With DD-r2SCANH, we obtain for C8H7BrO2 (space group P-1) a computed Eg (direct) of 5.091 eV. Calculations on Rb2SiAsP (space group Ima2) with PET-OMAD-S (machine-learned potential) yield a modulus of rigidity (Hill average) of 11.19 GPa, a Young's modulus (Voigt–Reuss–Hill average) of 28.44 GPa, a ν_VRH of 0.271, an aggregate compressional wave velocity VP of 3.269 km s⁻¹, a transverse acoustic velocity vT in polycrystalline form of 1.832 km s⁻¹ and a Debye temperature from elastic wave velocities of 194.5 K. Calculations on Ga3AlAg4Se8 (space group C2) (lattice parameters set to Ag4AlGa3S8 values) with HSE06 yield an average nearest-neighbor distance of 2.367 Å and an average distance from the Se site to its 4 nearest neighbors of 2.428 Å. With TASK, we obtain for Ag2NaRbTe2 (space group P-3m1) a hole effective mass (harmonic mean over directions) of 0.256 m₀. With r²SCAN, we obtain for Y2Co2CIn2 (space group C2/m) (at 5 GPa) an electronic density of states near the Fermi level (within about 0.2 eV) of 0.563 states/eV per atom. Calculations on Pt2NiPbO6 (space group Cmmm) with MACE-MPA-0 (machine-learned potential) yield a volume of 12.5 Å3/atom. Calculations on Zn5SeTe4 (space group I-4) (lattice parameters set to Zn5STe4 values) with r²SCAN yield a median optical excitation energy of 5.051 eV. With PBEsol, we obtain for Rb2Ge2Se5 (space group P2_1/c) an electron band mass of 0.38 m₀. With HISS, we obtain for Sn2GePb5 (space group Imm2) a computed band-gap energy of 0.00 eV. With r²SCAN, we obtain for GaCa (space group Pnma) a Debye temperature from elastic wave velocities of 315.2 K. Calculations on BaSrLaTaO6 (space group Cm) (+3% uniaxial strain along [001], other dimensions held) with PBEsol yield an electron band mass of 0.87 m₀. Calculations on Ga2HfF8 (space group C2/m) with PBEsol (remark: doubtful) yield a cell length c of 5.177 Å and an average nearest-neighbor distance of 1.977 Å.